First-principles data

supported Al_3 cluster on SiC(0001) (4H polytype, one terminal H on every top Si site), putative global minimum, unreacted with the surface by rev-vdW-DF2 (remark: the same calculation in r2SCAN+rVV10 missed its lab check) → binding energy per atom against isolated adatoms (positive if bound) 0.97 eV, energy to detach one atom as an isolated adatom 1.63 eV, energy per atom relative to the bulk metal 1.97 eV, binding energy per atom against free atoms (positive if bound) 1.37 eV
clean Mo(110), reaction FC6H4NH2 → C6H5FN* + H* (by N-H scission), 1.12 nm² supercell by r2SCAN+rVV10 → N-H distance at the transition state (a bond that the reaction breaks) 1.41 Å, lower bound on the transition state's imaginary frequency 1376 cm-1, zero-point correction to the transition-state energy (relative to the separated reactants) -0.29 eV
regular Si-Si bond with added H near the interface of Si4O5N2 on Si(001), at a depth of 1.0 Å in the Si from interface 1 by HSE06 (remark: one site in one model; the passivant doesn't stay bonded at the defect; the defect moves or rebonds away from this site; this method missed its lab check) → transition level above valence band of Si (+1/0) 1.09 eV
wurtzite Al₀.₇₅Sc₀.₂₅N containing 16.7 at.% yttrium relative to total cations, zero external stress, random alloy modelled by one Al₂₈Sc₁₂Y₈N₄₈ SQS, no domain walls by PBEsol (remark: the same calculation in r2SCAN+rVV10 missed its lab check) → piezoelectric constant d33 35.9 pm/V, piezoelectric constant d31 -13.6 pm/V, piezoelectric constant d15 -3.5 pm/V, piezoelectric constant d33,f of a clamped film (along c) 15.87 pm/V
TiN (Fm3̄m), under (110)[001] shear, all other stress components relaxed by RPBE (remark: the same calculation in r2SCAN missed its lab check; in r2SCAN an instability sets in before the peak) → ideal shear strength (first peak of the true stress) 55.8 GPa
polar orthorhombic (Pca21) Hf0.5Zr0.5O2 with Mg on 3.12% of the cation sites and compensating vacancies on 1.56% of the O sites, stress-free, one quasi-random Zr16Hf15MgO63 cell by r2SCAN+rVV10 (remark: not checked against measurements) → lattice constant a 5.241 Å, lattice constant b 5.038 Å, lattice constant c 5.075 Å
bixbyite In₂O₃ (Ia3̄), F-Mg pair (F_O–Mg_In), charge +1, spin 1/2, on the In site with 6 O at a mean 2.18 Å, about C1 symmetry, nucleus: In with 6 O at 2.12 to 2.29 Å, 2.29 Å from the atom with the most spin by HSE06 (remark: the isotropic part lacks core polarization) → principal ¹¹⁵In hyperfine value (smallest in size) -49.9 MHz, principal ¹¹⁵In hyperfine value (middle in size) -51.9 MHz, principal ¹¹⁵In hyperfine value (largest in size) -57.9 MHz
Si-doped monoclinic ZrO₂ (P21/c) with 6.25% of cation sites substituted, epitaxially strained to the (001) plane of the polar phase at +2% biaxial strain, in its own lowest-energy orientation, single Zr₃₀Si₂O₆₄ SQS by r2SCAN (remark: not checked against measurements) → shortest edge of the pseudocubic cell 5.138 Å, middle edge of the pseudocubic cell 5.161 Å, longest edge of the pseudocubic cell 5.435 Å
reaction W((CH3)3CN)2(N(CH3)2)2* + H* → W((CH3)3CN)2(N(CH3)2)* + HN(CH3)2* on W(110) by RPBE//rev-vdW-DF2 (remark: this method puts whole depositions too far uphill) → reaction energy (each species adsorbed separately) -0.92 eV
ZnInGaO4 (R3m), Sb on Zn's site, ordered model, charge +3, no free-carrier scattering, 1e20 defects/cm³ by r2SCAN + T-matrix and Boltzmann transport (remark: this method missed its lab check on dopants that give free carriers; the defect's scattering is probably a little low; the real, disordered material conducts heat much less well) → lattice thermal conductivity at 300 K (perpendicular to c) 19.6 W/(m K), lattice thermal conductivity at 300 K (along c) 15.2 W/(m K)
F solute at the (101̄1)[12̄10] STGB in hcp Ru, solute coverage 1.52 atoms/nm² by PBEsol (remark: the same calculation in r2SCAN missed its lab check) → segregation energy from its most stable site in bulk Ru (negative if bound) (most stable site) -0.73 eV
gaseous SiFCl3 by PBE0-D3(BJ) → dipole moment 0.56 D, HOMO energy -9.64 eV, calculated HOMO-LUMO gap 8.96 eV, zero-point energy 22.6 kJ/mol, standard entropy at 298 K 332 J/(mol K), harmonic wavenumber of the strongest infrared band 638 cm-1